formula & symmetry & case & functional & remark & result & lab value \\
\hline
tetragonal CsRbCa$_{2}$Sb$_{2}$ & P4mm & - & hybrid DFT (HSE06) & - & calculated minimum vertical band gap 2.280 eV & - \\
orthorhombic dimagnesium germanide & Pnma & - & PET-OMAD-S (machine-learned potential) & - & VRH shear modulus G 21.55 GPa; E$_{VRH}$ 56.68 GPa; energy difference ΔE with respect to the Fm$\bar{3}$m phase 42.10 meV/atom; isotropic Poisson ratio (VRH) 0.315; aggregate compressional wave velocity V$_{P}$ 4.856 km/s; v$_{t}$ (polycrystal) 2.522 km/s & Mg2Ge (Fm-3m): shear modulus 46.8 GPa (Voigt average from measured stiffnesses) \\
tetragonal CaRuO$_{4}$ & I4$_{1}$/a & -1% biaxial strain in the (001) plane & MACE-MPA-0 (machine-learned potential) & - & volume 13.5 A^3/atom & - \\
CsKBr2 & R-3m & at 3 GPa & DFT (LDA) & - & volume 33.1 A^3/atom & - \\
cubic Ni$_{3}$InN & Pm$\bar{3}$m & - & LDA (VWN) & - & calculated VBM–CBM gap 0.00 eV & - \\
zinc-blende carborundum & - & +4.5% biaxial strain in the (111) plane, other dimensions held & PET-OMat-S (machine-learned potential) & - & strain energy 66.86 meV/atom; average of the two in-plane principal stresses (tension taken as positive) 20.51 GPa & - \\
cubic NiIn$_{2}$ & Fm$\bar{3}$m & on the lattice of PdIn2 & DFT (PBEsol) & without LO-TO splitting & highest optical phonon frequency at Γ 135 1/cm & - \\
triclinic HfZrPb$_{4}$ & P$\bar{1}$ & - & vdW-DF-cx & - & calculated VBM–CBM gap 0.00 eV & - \\
trigonal TiSTe & P$\bar{3}$m1 & -1.5% biaxial strain in the (0001) plane & rVV10 & without LO-TO splitting & highest optical phonon frequency at Γ 348 1/cm & - \\
tetragonal CaPtMnSi$_{2}$ & I$\bar{4}$m2 & - & optB88-vdW & - & ΔH$_{f}$ -0.68 eV atom⁻¹ & - \\
trigonal Zr$_{6}$N & P$\bar{3}$1m & - & optB88-vdW & - & ΔH$_{f}$ -0.57 eV atom⁻¹ & - \\
monoclinic Sc$_{6}$Sn$_{2}$SiTe$_{3}$ & C2/m & at 1.5 GPa & PET-OMAD-S (machine-learned potential) & - & volume 23.3 A^3/atom & - \\
rhombohedral RbMg$_{4}$Sb$_{3}$ & R$\bar{3}$m & - & hybrid DFT (HSE06) & - & calculated minimum vertical band gap 1.313 eV & - \\
CaBaSe2 & R-3m & - & DFT (r2SCAN) & - & mass density 4.460 g cm⁻³; mean NN distance 3.097 Å; unit-cell edge length a 4.444 Å; c lattice constant 21.90 Å; mean bond length between the Ba site and its 6 nearest neighbours 3.262 Å & - \\
cubic AuNiSb & F$\bar{4}$3m & - & MACE-MPA-0 (machine-learned potential) & - & aggregate compressional wave velocity V$_{P}$ 3.236 km/s; v$_{t}$ (polycrystal) 1.094 km/s; θ$_{D}$ from elastic constants 139.1 K & - \\
monoclinic Au$_{3}$Ag$_{2}$ & C2/m & +1.2% biaxial strain in the (001) plane & DFT (r2SCAN) & without LO-TO splitting & highest optical phonon frequency at Γ 144 1/cm & - \\